Computed values

Crystal & Case & Functional & Remark & Adsorption energy difference from the bare surface (positive if weaker) [eV] \\
\hline
CH$_{3}$CH(CH$_{3}$)OH* on Mo(110) at an EtCp precoverage of 2.3 nm⁻² & supercell area of 1.75 nm² & r2SCAN+rVV10//rev-vdW-DF2 & the same calculation in rev-vdW-DF2 missed its lab check on clean surfaces; the clean surface's cell may differ in width & 0.42 \\